Relaxed structures from a DFT study of the etch step (*N)3SiF + HF(g) → (*N)2SiF2 + *NH (HF breaking the Si-N back bond, with a neighbouring group of the surface as the proton's relay) on β-Si3N4(10-10) with 4.5 NH2 and 4.5 NH per nm²

They can include metastable forms, forms that only their symmetry keeps from distorting, and reference structures, such as a clean host or a free molecule. Many lattices were held, and may come from another functional. Learned potentials proposed many of the starting structures, and made any amorphous part.

A slab (2 F, 29 H, 53 N and 36 Si atoms), relaxed in r2SCAN+rVV10 with the first 48 atoms held:
120
Lattice="11.5584 0 0 -1.5723 11.451 0 0 0 25" pbc="T T F"
H 10.957 0.417 6
H 8.768 2.325 6
H 6.58 4.234 6
H 4.391 6.142 6
H 2.203 8.051 6
H 0.014 9.96 6
H 4.838 0.961 7.159
H 2.649 2.869 7.159
H 0.461 4.778 7.159
H 9.831 6.686 7.159
H 7.642 8.595 7.159
H 5.454 10.504 7.159
Si 10.872 0.317 7.477
Si 8.683 2.225 7.477
Si 6.495 4.134 7.477
Si 4.306 6.042 7.477
Si 2.118 7.951 7.477
Si -0.071 9.859 7.477
N 5.232 0.477 7.955
N 9.247 0.663 7.975
N 3.044 2.386 7.955
N 7.058 2.571 7.975
N 0.855 4.294 7.955
N 4.87 4.48 7.975
N 10.225 6.203 7.955
N 2.681 6.388 7.975
N 8.037 8.111 7.955
N 0.493 8.297 7.975
N 5.848 10.02 7.955
N 9.863 10.205 7.975
N 0.355 1.511 8.179
N 9.725 3.42 8.179
N 7.536 5.328 8.179
N 5.348 7.237 8.179
N 3.159 9.145 8.179
N 0.971 11.054 8.179
Si 1.998 1.187 8.629
Si -0.191 3.095 8.629
Si 9.18 5.003 8.629
Si 6.991 6.912 8.629
Si 4.803 8.82 8.629
Si 2.614 10.729 8.629
Si 6.138 1.516 8.997
Si 3.95 3.425 8.997
Si 1.761 5.333 8.997
Si -0.427 7.242 8.997
Si 8.943 9.15 8.997
Si 6.754 11.059 8.997
N 7.248 0.596 9.948
N 5.062 2.508 9.949
N 2.873 4.415 9.948
N 0.685 6.323 9.94
N 10.058 8.236 9.948
N 7.87 10.14 9.948
N 4.926 8.904 10.349
N 2.121 1.272 10.354
N -0.065 3.178 10.356
N 9.311 5.1 10.361
N 7.117 7.005 10.359
N 2.738 10.818 10.351
Si 3.241 0.355 11.302
Si 1.044 2.245 11.311
Si 10.411 4.146 11.303
Si 8.213 6.064 11.302
Si 6.037 7.986 11.311
Si 3.861 9.895 11.294
Si 7.37 0.724 11.678
Si 5.182 2.636 11.68
Si 2.992 4.53 11.677
Si 0.809 6.436 11.658
Si 10.165 8.373 11.675
Si 7.989 10.269 11.679
N 2.428 6.105 12.147
N 0.245 8.007 12.136
N 9 0.39 12.152
N 6.812 2.297 12.157
N 4.621 4.209 12.164
N 9.626 9.936 12.161
N 4.128 1.43 12.296
N 1.93 3.334 12.305
N 7.318 5.023 12.342
N -0.258 5.243 12.309
N 2.946 8.838 12.322
N 6.974 9.033 12.28
N 0.767 10.75 12.343
N 4.753 10.96 12.292
N 0.145 1.203 12.357
N 9.517 3.115 12.356
N 5.131 6.947 12.362
N 9.174 7.096 12.36
Si 1.327 9.191 12.742
H 9.858 6.439 12.772
Si 3.505 7.273 12.833
Si 10.083 1.544 12.855
Si 7.892 3.459 12.852
Si 5.702 5.376 12.861
Si -0.849 11.107 12.886
H 0.132 4.776 13.121
H 4.36 1.071 13.214
H 2.238 2.921 13.178
H 4.956 10.627 13.225
H 7.055 8.789 13.263
H 8.408 7.352 13.65
F 1.263 9.042 14.35
N 3.402 7.053 14.539
F 7.885 7.45 14.508
N 10.069 1.29 14.551
N 7.867 3.227 14.558
N 5.688 5.158 14.567
N -0.773 11.032 14.589
H 2.474 7.136 14.937
H 9.196 1.552 14.998
H 6.971 3.505 14.956
H 4.78 5.361 14.974
H 6.379 5.753 15.019
H -0.125 10.377 15.001
H 10.854 1.672 15.065
H 8.591 3.742 15.05
H 4.037 7.613 15.097
H 9.905 11.05 15.085

A slab (2 F, 29 H, 53 N and 36 Si atoms), relaxed in r2SCAN+rVV10 with the first 48 atoms held:
120
Lattice="11.5584 0 0 -1.5723 11.451 0 0 0 25" pbc="T T F"
H 10.957 0.417 6
H 8.768 2.325 6
H 6.58 4.234 6
H 4.391 6.142 6
H 2.203 8.051 6
H 0.014 9.96 6
H 4.838 0.961 7.159
H 2.649 2.869 7.159
H 0.461 4.778 7.159
H 9.831 6.686 7.159
H 7.642 8.595 7.159
H 5.454 10.504 7.159
Si 10.872 0.317 7.477
Si 8.683 2.225 7.477
Si 6.495 4.134 7.477
Si 4.306 6.042 7.477
Si 2.118 7.951 7.477
Si -0.071 9.859 7.477
N 5.232 0.477 7.955
N 9.247 0.663 7.975
N 3.044 2.386 7.955
N 7.058 2.571 7.975
N 0.855 4.294 7.955
N 4.87 4.48 7.975
N 10.225 6.203 7.955
N 2.681 6.388 7.975
N 8.037 8.111 7.955
N 0.493 8.297 7.975
N 5.848 10.02 7.955
N 9.863 10.205 7.975
N 0.355 1.511 8.179
N 9.725 3.42 8.179
N 7.536 5.328 8.179
N 5.348 7.237 8.179
N 3.159 9.145 8.179
N 0.971 11.054 8.179
Si 1.998 1.187 8.629
Si -0.191 3.095 8.629
Si 9.18 5.003 8.629
Si 6.991 6.912 8.629
Si 4.803 8.82 8.629
Si 2.614 10.729 8.629
Si 6.138 1.516 8.997
Si 3.95 3.425 8.997
Si 1.761 5.333 8.997
Si -0.427 7.242 8.997
Si 8.943 9.15 8.997
Si 6.754 11.059 8.997
N 7.253 0.599 9.943
N 5.069 2.511 9.948
N 2.879 4.414 9.941
N 0.679 6.29 9.913
N 7.847 10.132 9.922
N 10.046 8.218 10
N 2.114 1.286 10.357
N -0.069 3.196 10.36
N 9.294 5.082 10.362
N 7.08 7.001 10.36
N 4.935 8.927 10.358
N 2.737 10.832 10.355
Si 8.158 6.016 11.237
Si 3.248 0.379 11.306
Si 1.061 2.286 11.315
Si 10.436 4.182 11.315
Si 6.058 8.03 11.324
Si 3.884 9.933 11.3
Si 0.865 6.494 11.601
Si 8.049 10.339 11.62
Si 7.402 0.76 11.661
Si 5.204 2.664 11.671
Si 3.021 4.566 11.658
Si 10.252 8.467 11.87
N 0.407 8.088 11.955
N 9.693 10.115 11.985
N 9.042 0.451 12.108
N 6.843 2.333 12.138
N 4.65 4.247 12.142
N 2.484 6.152 12.098
N 4.162 1.456 12.28
N 1.952 3.39 12.287
N -0.249 5.337 12.285
N 9.136 7.05 12.307
N 7.083 9.046 12.274
N 4.82 10.977 12.283
N 0.184 1.303 12.421
N 9.546 3.181 12.41
N 7.321 5.05 12.384
N 5.171 7.007 12.423
N 3.015 8.909 12.387
N 0.807 10.812 12.399
H 9.838 6.414 12.739
Si 3.521 7.32 12.842
Si 1.371 9.238 12.757
Si 10.107 1.59 12.869
Si 7.906 3.48 12.872
Si 5.701 5.407 12.876
Si -0.827 11.179 12.895
H 8.575 7.429 13.068
H 2.096 3.088 13.242
H 0.072 4.933 13.159
H 6.767 9.186 13.227
H 4.084 1.332 13.281
H 4.578 11.004 13.263
F 10.313 8.485 13.671
F 1.296 9.064 14.357
N 3.345 7.032 14.54
N 10.026 1.298 14.56
N 7.829 3.224 14.573
N 5.639 5.152 14.583
N -0.777 11.116 14.608
H 2.379 7.006 14.848
H 9.132 1.527 14.98
H 6.919 3.453 14.964
H 4.738 5.436 14.963
H -0.286 10.301 14.954
H 9.864 11.148 15.035
H 10.783 1.677 15.115
H 8.545 3.691 15.117
H 6.362 5.636 15.105
H 3.827 7.693 15.14

A slab (2 F, 29 H, 53 N and 36 Si atoms), relaxed in r2SCAN+rVV10 with the first 48 atoms held:
120
Lattice="11.5584 0 0 -1.5723 11.451 0 0 0 25" pbc="T T F"
H 10.957 0.417 6
H 8.768 2.325 6
H 6.58 4.234 6
H 4.391 6.142 6
H 2.203 8.051 6
H 0.014 9.96 6
H 4.838 0.961 7.159
H 2.649 2.869 7.159
H 0.461 4.778 7.159
H 9.831 6.686 7.159
H 7.642 8.595 7.159
H 5.454 10.504 7.159
Si 10.872 0.317 7.477
Si 8.683 2.225 7.477
Si 6.495 4.134 7.477
Si 4.306 6.042 7.477
Si 2.118 7.951 7.477
Si -0.071 9.859 7.477
N 5.232 0.477 7.955
N 9.247 0.663 7.975
N 3.044 2.386 7.955
N 7.058 2.571 7.975
N 0.855 4.294 7.955
N 4.87 4.48 7.975
N 10.225 6.203 7.955
N 2.681 6.388 7.975
N 8.037 8.111 7.955
N 0.493 8.297 7.975
N 5.848 10.02 7.955
N 9.863 10.205 7.975
N 0.355 1.511 8.179
N 9.725 3.42 8.179
N 7.536 5.328 8.179
N 5.348 7.237 8.179
N 3.159 9.145 8.179
N 0.971 11.054 8.179
Si 1.998 1.187 8.629
Si -0.191 3.095 8.629
Si 9.18 5.003 8.629
Si 6.991 6.912 8.629
Si 4.803 8.82 8.629
Si 2.614 10.729 8.629
Si 6.138 1.516 8.997
Si 3.95 3.425 8.997
Si 1.761 5.333 8.997
Si -0.427 7.242 8.997
Si 8.943 9.15 8.997
Si 6.754 11.059 8.997
N 7.253 0.593 9.947
N 5.069 2.509 9.95
N 2.875 4.417 9.947
N 0.678 6.315 9.942
N 10.058 8.221 9.936
N 7.866 10.129 9.939
N 2.089 1.261 10.35
N -0.09 3.186 10.357
N 9.303 5.109 10.371
N 7.114 7.028 10.371
N 4.921 8.926 10.359
N 2.719 10.821 10.351
Si 3.219 0.35 11.304
Si 1.013 2.237 11.312
Si 10.4 4.143 11.323
Si 8.181 6.038 11.274
Si 6.035 8.017 11.325
Si 3.844 9.907 11.302
Si 10.248 8.516 11.621
Si 7.378 0.717 11.679
Si 5.169 2.624 11.685
Si 2.977 4.516 11.679
Si 0.798 6.436 11.658
Si 8.07 10.299 11.668
N 9.004 0.388 12.147
N 2.418 6.099 12.149
N 0.258 8.012 12.129
N 9.69 10.011 12.102
N 6.809 2.295 12.156
N 4.617 4.209 12.169
N 4.135 1.412 12.289
N 1.914 3.331 12.288
N -0.307 5.277 12.321
N 9.146 7.18 12.346
N 2.937 8.849 12.338
N 7.033 9.022 12.313
N 4.777 10.936 12.308
N 0.102 1.221 12.352
N 9.496 3.125 12.38
N 7.317 5.049 12.375
N 5.121 6.968 12.371
N 0.777 10.743 12.36
Si 3.481 7.282 12.827
Si 1.318 9.206 12.77
Si 10.074 1.553 12.876
Si 7.876 3.454 12.866
Si 5.679 5.386 12.862
H 9.744 6.591 12.94
H 8.449 7.708 12.895
H 3.711 1.519 13.211
H 2.105 2.925 13.204
H 0.056 4.828 13.157
H 6.557 9.322 13.158
H 4.321 11.181 13.178
Si -0.656 11.351 13.182
N 1.843 1.01 14.289
F 1.218 9.06 14.369
F -1.288 10.506 14.44
N 3.357 7.054 14.537
N 10.102 1.47 14.595
N 7.841 3.234 14.568
N 5.647 5.17 14.572
H 1.204 1.578 14.843
H 2.406 7.023 14.886
H 2.396 0.484 14.964
H 10.543 0.649 14.993
H 9.2 1.622 15.033
H 6.952 3.467 14.999
H 4.752 5.449 14.966
H 8.597 3.671 15.083
H 6.379 5.667 15.068
H 3.862 7.73 15.1

A slab (2 F, 29 H, 53 N and 36 Si atoms), relaxed in r2SCAN+rVV10 with the first 48 atoms held:
120
Lattice="11.5584 0 0 -1.5723 11.451 0 0 0 25" pbc="T T F"
H 10.957 0.417 6
H 8.768 2.325 6
H 6.58 4.234 6
H 4.391 6.142 6
H 2.203 8.051 6
H 0.014 9.96 6
H 4.838 0.961 7.159
H 2.649 2.869 7.159
H 0.461 4.778 7.159
H 9.831 6.686 7.159
H 7.642 8.595 7.159
H 5.454 10.504 7.159
Si 10.872 0.317 7.477
Si 8.683 2.225 7.477
Si 6.495 4.134 7.477
Si 4.306 6.042 7.477
Si 2.118 7.951 7.477
Si -0.071 9.859 7.477
N 5.232 0.477 7.955
N 9.247 0.663 7.975
N 3.044 2.386 7.955
N 7.058 2.571 7.975
N 0.855 4.294 7.955
N 4.87 4.48 7.975
N 10.225 6.203 7.955
N 2.681 6.388 7.975
N 8.037 8.111 7.955
N 0.493 8.297 7.975
N 5.848 10.02 7.955
N 9.863 10.205 7.975
N 0.355 1.511 8.179
N 9.725 3.42 8.179
N 7.536 5.328 8.179
N 5.348 7.237 8.179
N 3.159 9.145 8.179
N 0.971 11.054 8.179
Si 1.998 1.187 8.629
Si -0.191 3.095 8.629
Si 9.18 5.003 8.629
Si 6.991 6.912 8.629
Si 4.803 8.82 8.629
Si 2.614 10.729 8.629
Si 6.138 1.516 8.997
Si 3.95 3.425 8.997
Si 1.761 5.333 8.997
Si -0.427 7.242 8.997
Si 8.943 9.15 8.997
Si 6.754 11.059 8.997
N 7.252 0.593 9.95
N 2.872 4.41 9.947
N 0.679 6.317 9.94
N 10.058 8.234 9.942
N 7.87 10.131 9.948
N 5.064 2.507 9.952
N 2.102 1.272 10.347
N 4.925 8.914 10.35
N 2.716 10.809 10.345
N -0.076 3.19 10.359
N 9.31 5.112 10.368
N 7.119 7.023 10.368
Si 3.203 0.327 11.301
Si 1.029 2.24 11.306
Si 10.423 4.165 11.322
Si 8.185 6.035 11.273
Si 6.011 7.983 11.315
Si 3.825 9.873 11.297
Si 10.315 8.469 11.63
Si 7.347 0.704 11.683
Si 5.161 2.61 11.687
Si 2.973 4.518 11.677
Si 0.813 6.508 11.666
Si 7.988 10.265 11.675
N 0.322 8.084 12.119
N 8.983 0.374 12.154
N 6.801 2.286 12.168
N 4.61 4.192 12.167
N 2.416 6.079 12.154
N 9.614 9.94 12.164
N 0.118 1.208 12.347
N 4.117 1.399 12.284
N 1.907 3.326 12.305
N -0.295 5.307 12.314
N 9.167 7.163 12.346
N 2.941 8.796 12.296
N 7 8.986 12.321
N 0.702 10.743 12.308
N 4.76 10.918 12.291
N 9.51 3.122 12.363
N 7.32 5.037 12.368
N 5.115 6.934 12.355
Si 10.067 1.538 12.849
Si 3.474 7.267 12.816
Si 7.883 3.446 12.854
Si 5.676 5.367 12.856
H 9.779 6.553 12.909
H 8.489 7.678 12.925
Si -0.856 11.12 12.882
H 0.086 4.865 13.146
Si 1.476 9.364 13.072
H 2.181 2.931 13.197
H 6.521 9.266 13.171
H 4.399 11.004 13.235
H 4.19 1.112 13.253
F 2.379 10.403 14.107
F 0.911 8.651 14.437
N 10.046 1.272 14.544
N 3.358 7.062 14.532
N 7.841 3.218 14.56
N 5.649 5.166 14.569
N -0.779 11.052 14.587
H 2.403 6.97 14.86
H 9.174 1.513 15
H 6.937 3.445 14.969
H 4.765 5.499 14.955
H -0.054 10.497 15.019
H 10.837 1.628 15.064
H 8.566 3.698 15.081
H 6.397 5.653 15.052
H 3.782 7.803 15.081
H 9.916 11.018 15.107

A slab (2 F, 29 H, 53 N and 36 Si atoms), relaxed in r2SCAN+rVV10 with the first 48 atoms held:
120
Lattice="11.5584 0 0 -1.5723 11.451 0 0 0 25" pbc="T T F"
H 10.957 0.417 6
H 8.768 2.325 6
H 6.58 4.234 6
H 4.391 6.142 6
H 2.203 8.051 6
H 0.014 9.96 6
H 4.838 0.961 7.159
H 2.649 2.869 7.159
H 0.461 4.778 7.159
H 9.831 6.686 7.159
H 7.642 8.595 7.159
H 5.454 10.504 7.159
Si 10.872 0.317 7.477
Si 8.683 2.225 7.477
Si 6.495 4.134 7.477
Si 4.306 6.042 7.477
Si 2.118 7.951 7.477
Si -0.071 9.859 7.477
N 5.232 0.477 7.955
N 9.247 0.663 7.975
N 3.044 2.386 7.955
N 7.058 2.571 7.975
N 0.855 4.294 7.955
N 4.87 4.48 7.975
N 10.225 6.203 7.955
N 2.681 6.388 7.975
N 8.037 8.111 7.955
N 0.493 8.297 7.975
N 5.848 10.02 7.955
N 9.863 10.205 7.975
N 0.355 1.511 8.179
N 9.725 3.42 8.179
N 7.536 5.328 8.179
N 5.348 7.237 8.179
N 3.159 9.145 8.179
N 0.971 11.054 8.179
Si 1.998 1.187 8.629
Si -0.191 3.095 8.629
Si 9.18 5.003 8.629
Si 6.991 6.912 8.629
Si 4.803 8.82 8.629
Si 2.614 10.729 8.629
Si 6.138 1.516 8.997
Si 3.95 3.425 8.997
Si 1.761 5.333 8.997
Si -0.427 7.242 8.997
Si 8.943 9.15 8.997
Si 6.754 11.059 8.997
N 2.871 4.41 9.947
N 0.68 6.317 9.94
N 10.058 8.234 9.942
N 7.869 10.131 9.949
N 7.251 0.592 9.95
N 5.063 2.506 9.952
N 2.101 1.272 10.347
N 4.926 8.915 10.349
N 2.716 10.81 10.345
N -0.076 3.191 10.359
N 9.309 5.113 10.368
N 7.118 7.023 10.368
Si 3.201 0.325 11.3
Si 1.027 2.239 11.306
Si 10.421 4.164 11.321
Si 8.184 6.034 11.273
Si 6.01 7.982 11.315
Si 3.823 9.871 11.296
Si 10.313 8.467 11.631
Si 7.345 0.702 11.684
Si 5.159 2.608 11.687
Si 2.971 4.516 11.678
Si 0.812 6.506 11.667
Si 7.987 10.263 11.675
N 0.32 8.081 12.121
N 8.981 0.37 12.157
N 6.798 2.283 12.169
N 4.608 4.189 12.168
N 2.414 6.075 12.155
N 9.613 9.939 12.162
N 0.116 1.208 12.346
N 4.115 1.397 12.284
N 1.906 3.325 12.306
N -0.296 5.305 12.314
N 9.168 7.162 12.347
N 2.938 8.791 12.289
N 6.999 8.984 12.322
N 0.699 10.74 12.304
N 4.758 10.916 12.292
N 9.507 3.121 12.362
N 7.318 5.036 12.368
N 5.113 6.932 12.354
Si 10.064 1.537 12.847
Si 3.472 7.265 12.813
Si 7.881 3.445 12.854
Si 5.674 5.366 12.856
H 9.783 6.551 12.907
H 8.491 7.675 12.928
Si -0.858 11.121 12.881
H 0.087 4.863 13.144
Si 1.474 9.362 13.068
H 2.183 2.926 13.195
H 6.518 9.266 13.17
H 4.393 11.004 13.234
H 4.185 1.112 13.255
F 2.385 10.396 14.099
F 0.9 8.662 14.436
N 10.04 1.275 14.544
N 3.352 7.066 14.53
N 7.835 3.218 14.56
N 5.644 5.165 14.568
N -0.784 11.062 14.585
H 2.397 6.976 14.857
H 9.156 1.504 14.986
H 6.932 3.448 14.966
H 4.758 5.494 14.953
H -0.097 10.463 15.021
H 10.809 1.678 15.066
H 8.56 3.697 15.082
H 6.388 5.657 15.053
H 3.778 7.808 15.077
H 9.905 11.078 15.097

A slab (2 F, 29 H, 53 N and 36 Si atoms), relaxed in r2SCAN+rVV10 with the first 48 atoms held:
120
Lattice="11.5584 0 0 -1.5723 11.451 0 0 0 25" pbc="T T F"
H 10.957 0.417 6
H 8.768 2.325 6
H 6.58 4.234 6
H 4.391 6.142 6
H 2.203 8.051 6
H 0.014 9.96 6
H 4.838 0.961 7.159
H 2.649 2.869 7.159
H 0.461 4.778 7.159
H 9.831 6.686 7.159
H 7.642 8.595 7.159
H 5.454 10.504 7.159
Si 10.872 0.317 7.477
Si 8.683 2.225 7.477
Si 6.495 4.134 7.477
Si 4.306 6.042 7.477
Si 2.118 7.951 7.477
Si -0.071 9.859 7.477
N 5.232 0.477 7.955
N 9.247 0.663 7.975
N 3.044 2.386 7.955
N 7.058 2.571 7.975
N 0.855 4.294 7.955
N 4.87 4.48 7.975
N 10.225 6.203 7.955
N 2.681 6.388 7.975
N 8.037 8.111 7.955
N 0.493 8.297 7.975
N 5.848 10.02 7.955
N 9.863 10.205 7.975
N 0.355 1.511 8.179
N 9.725 3.42 8.179
N 7.536 5.328 8.179
N 5.348 7.237 8.179
N 3.159 9.145 8.179
N 0.971 11.054 8.179
Si 1.998 1.187 8.629
Si -0.191 3.095 8.629
Si 9.18 5.003 8.629
Si 6.991 6.912 8.629
Si 4.803 8.82 8.629
Si 2.614 10.729 8.629
Si 6.138 1.516 8.997
Si 3.95 3.425 8.997
Si 1.761 5.333 8.997
Si -0.427 7.242 8.997
Si 8.943 9.15 8.997
Si 6.754 11.059 8.997
N 7.255 0.603 9.938
N 5.064 2.511 9.942
N 2.873 4.417 9.945
N 0.688 6.332 9.939
N 10.059 8.232 9.94
N 7.869 10.142 9.944
N 2.109 1.249 10.363
N -0.071 3.162 10.364
N 9.301 5.087 10.366
N 7.098 6.991 10.361
N 4.918 8.897 10.36
N 2.741 10.816 10.359
Si 3.261 0.378 11.311
Si 1.051 2.246 11.325
Si 10.413 4.151 11.315
Si 8.211 6.07 11.315
Si 6.044 7.993 11.326
Si 3.897 9.926 11.303
Si 7.403 0.759 11.659
Si 5.208 2.664 11.663
Si 3.009 4.555 11.669
Si 0.797 6.419 11.655
Si 10.134 8.355 11.659
Si 8.012 10.288 11.672
N 9.033 0.416 12.13
N 6.842 2.332 12.125
N 4.641 4.237 12.143
N 2.443 6.141 12.132
N 9.661 9.953 12.132
N 0.169 7.937 12.174
N 4.163 1.466 12.277
N 1.959 3.344 12.304
N -0.214 5.194 12.324
N 9.084 7.154 12.318
N 6.969 9.072 12.289
N 4.793 11.008 12.267
N 0.18 1.212 12.411
N 9.533 3.126 12.392
N 7.332 5.04 12.392
N 5.137 6.973 12.408
N 3.053 8.949 12.49
N 0.86 10.831 12.488
Si 10.104 1.552 12.869
Si 7.905 3.469 12.865
Si 5.707 5.393 12.871
Si 3.493 7.312 12.86
Si -0.812 11.093 12.909
H 0.268 4.639 13.024
H 9.519 6.653 13.086
H 4.31 1.18 13.237
H 2.303 2.907 13.152
H 0.132 7.892 13.193
H 7.242 8.686 13.183
H 4.931 10.726 13.227
Si 1.91 9.837 13.397
F 2.724 10.77 14.424
F 1.138 8.926 14.475
N 10.043 1.284 14.57
N 7.834 3.196 14.568
N 5.648 5.145 14.581
N 3.336 7.028 14.559
N -0.848 10.986 14.62
H 2.399 6.858 14.897
H 9.139 1.515 14.973
H 6.925 3.428 14.96
H 4.758 5.449 14.969
H 9.798 11.153 15.03
H 10.774 1.742 15.103
H 8.548 3.677 15.105
H 6.387 5.622 15.085
H -0.374 10.224 15.08
H 3.789 7.688 15.18

A slab (2 F, 29 H, 53 N and 36 Si atoms), relaxed in r2SCAN+rVV10 with the first 48 atoms held:
120
Lattice="11.5584 0 0 -1.5723 11.451 0 0 0 25" pbc="T T F"
H 10.957 0.417 6
H 8.768 2.325 6
H 6.58 4.234 6
H 4.391 6.142 6
H 2.203 8.051 6
H 0.014 9.96 6
H 4.838 0.961 7.159
H 2.649 2.869 7.159
H 0.461 4.778 7.159
H 9.831 6.686 7.159
H 7.642 8.595 7.159
H 5.454 10.504 7.159
Si 10.872 0.317 7.477
Si 8.683 2.225 7.477
Si 6.495 4.134 7.477
Si 4.306 6.042 7.477
Si 2.118 7.951 7.477
Si -0.071 9.859 7.477
N 5.232 0.477 7.955
N 9.247 0.663 7.975
N 3.044 2.386 7.955
N 7.058 2.571 7.975
N 0.855 4.294 7.955
N 4.87 4.48 7.975
N 10.225 6.203 7.955
N 2.681 6.388 7.975
N 8.037 8.111 7.955
N 0.493 8.297 7.975
N 5.848 10.02 7.955
N 9.863 10.205 7.975
N 0.355 1.511 8.179
N 9.725 3.42 8.179
N 7.536 5.328 8.179
N 5.348 7.237 8.179
N 3.159 9.145 8.179
N 0.971 11.054 8.179
Si 1.998 1.187 8.629
Si -0.191 3.095 8.629
Si 9.18 5.003 8.629
Si 6.991 6.912 8.629
Si 4.803 8.82 8.629
Si 2.614 10.729 8.629
Si 6.138 1.516 8.997
Si 3.95 3.425 8.997
Si 1.761 5.333 8.997
Si -0.427 7.242 8.997
Si 8.943 9.15 8.997
Si 6.754 11.059 8.997
N 7.25 0.599 9.947
N 5.061 2.508 9.948
N 2.873 4.413 9.942
N 0.684 6.323 9.943
N 10.057 8.232 9.949
N 7.869 10.14 9.95
N 2.126 1.273 10.353
N -0.059 3.189 10.361
N 9.305 5.096 10.358
N 7.1 6.987 10.355
N 4.929 8.903 10.353
N 2.743 10.818 10.353
Si 3.245 0.353 11.303
Si 1.045 2.24 11.305
Si 10.397 4.149 11.3
Si 8.22 6.071 11.31
Si 6.039 7.979 11.311
Si 3.865 9.897 11.298
Si 7.372 0.728 11.677
Si 5.185 2.636 11.677
Si 3.004 4.535 11.663
Si 0.797 6.444 11.663
Si 10.164 8.361 11.679
Si 7.994 10.267 11.682
N 4.627 4.214 12.15
N 2.427 6.102 12.128
N 0.249 8.008 12.15
N 9.001 0.389 12.151
N 6.812 2.301 12.157
N 9.63 9.935 12.169
N 0.145 1.205 12.349
N 4.124 1.436 12.299
N 9.508 3.11 12.341
N 1.934 3.337 12.308
N 9.158 7.123 12.28
N 2.954 8.84 12.332
N 6.948 9.05 12.295
N 0.769 10.747 12.337
N 4.75 10.969 12.297
N 7.326 5.034 12.364
N -0.2 5.182 12.358
N 5.131 6.95 12.378
H 0.485 4.524 12.769
Si 3.495 7.268 12.828
Si 1.332 9.193 12.753
Si 10.082 1.547 12.85
Si 7.893 3.462 12.859
Si 5.705 5.375 12.863
Si -0.846 11.111 12.885
H 2.291 2.89 13.146
H 4.389 1.057 13.2
H 7.175 8.705 13.218
H 5.025 10.588 13.193
H 9.242 6.872 13.261
H 10.6 5.443 13.645
F 1.267 9.066 14.36
N 10.078 1.297 14.549
F 10.084 5.553 14.508
N 3.34 7.019 14.528
N 7.882 3.218 14.56
N 5.661 5.145 14.568
N -0.757 11.057 14.587
H 2.389 6.91 14.86
H 9.197 1.578 14.974
H 10.837 1.758 15.04
H 6.971 3.38 14.978
H 8.565 3.807 15.031
H 4.785 5.46 14.979
H -0.124 10.398 15.015
H 6.432 5.57 15.07
H 3.801 7.696 15.126
H 9.933 11.149 15.095

A slab (2 F, 29 H, 53 N and 36 Si atoms), relaxed in r2SCAN+rVV10 with the first 48 atoms held:
120
Lattice="11.5584 0 0 -1.5723 11.451 0 0 0 25" pbc="T T F"
H 10.957 0.417 6
H 8.768 2.325 6
H 6.58 4.234 6
H 4.391 6.142 6
H 2.203 8.051 6
H 0.014 9.96 6
H 4.838 0.961 7.159
H 2.649 2.869 7.159
H 0.461 4.778 7.159
H 9.831 6.686 7.159
H 7.642 8.595 7.159
H 5.454 10.504 7.159
Si 10.872 0.317 7.477
Si 8.683 2.225 7.477
Si 6.495 4.134 7.477
Si 4.306 6.042 7.477
Si 2.118 7.951 7.477
Si -0.071 9.859 7.477
N 5.232 0.477 7.955
N 9.247 0.663 7.975
N 3.044 2.386 7.955
N 7.058 2.571 7.975
N 0.855 4.294 7.955
N 4.87 4.48 7.975
N 10.225 6.203 7.955
N 2.681 6.388 7.975
N 8.037 8.111 7.955
N 0.493 8.297 7.975
N 5.848 10.02 7.955
N 9.863 10.205 7.975
N 0.355 1.511 8.179
N 9.725 3.42 8.179
N 7.536 5.328 8.179
N 5.348 7.237 8.179
N 3.159 9.145 8.179
N 0.971 11.054 8.179
Si 1.998 1.187 8.629
Si -0.191 3.095 8.629
Si 9.18 5.003 8.629
Si 6.991 6.912 8.629
Si 4.803 8.82 8.629
Si 2.614 10.729 8.629
Si 6.138 1.516 8.997
Si 3.95 3.425 8.997
Si 1.761 5.333 8.997
Si -0.427 7.242 8.997
Si 8.943 9.15 8.997
Si 6.754 11.059 8.997
N 7.25 0.6 9.945
N 5.061 2.504 9.942
N 2.871 4.411 9.943
N 0.685 6.324 9.942
N 10.059 8.237 9.946
N 7.87 10.145 9.946
N 2.124 1.277 10.353
N -0.073 3.173 10.356
N 9.303 5.086 10.361
N 7.115 6.993 10.362
N 4.937 8.906 10.359
N 2.746 10.822 10.355
Si 3.253 0.373 11.302
Si 1.053 2.26 11.312
Si 10.424 4.163 11.313
Si 8.238 6.077 11.316
Si 6.06 7.994 11.315
Si 3.881 9.918 11.298
Si 7.384 0.743 11.671
Si 5.195 2.643 11.666
Si 2.997 4.538 11.667
Si 0.81 6.442 11.663
Si 10.174 8.375 11.672
Si 8.004 10.284 11.675
N 9.016 0.409 12.137
N 6.832 2.323 12.137
N 4.64 4.223 12.116
N 2.455 6.13 12.122
N 0.262 8.025 12.136
N 9.642 9.954 12.153
N 4.159 1.434 12.285
N 1.948 3.346 12.285
N -0.236 5.248 12.305
N 9.142 7.158 12.306
N 2.966 8.862 12.34
N 6.966 9.064 12.308
N 4.779 10.975 12.299
N 0.16 1.224 12.371
N 9.535 3.135 12.385
N 7.345 5.054 12.399
N 5.161 6.956 12.395
N 0.781 10.77 12.351
Si 1.336 9.211 12.732
Si 5.703 5.362 12.846
Si 3.522 7.296 12.8
Si 10.096 1.556 12.857
Si 7.907 3.469 12.863
Si -0.839 11.124 12.886
H 9.499 6.714 13.144
H 7.34 8.61 13.132
H 4.329 1.122 13.232
H 0.089 4.837 13.173
H 5.091 10.566 13.17
H 2.047 3.132 13.27
F 1.283 9.054 14.351
N 5.56 5.062 14.53
N 10.077 1.269 14.552
N 7.869 3.193 14.567
N 3.357 7.13 14.557
N -0.763 11.026 14.589
H 2.869 5.747 14.847
H 4.662 4.774 14.903
H 2.675 7.776 14.945
H 9.19 1.492 14.991
H 6.972 3.44 14.974
F 2.614 4.774 15.005
H -0.101 10.395 15.012
H 10.836 1.695 15.072
H 8.601 3.666 15.085
H 4.233 7.259 15.051
H 9.925 11.079 15.098
H 6.103 5.585 15.202
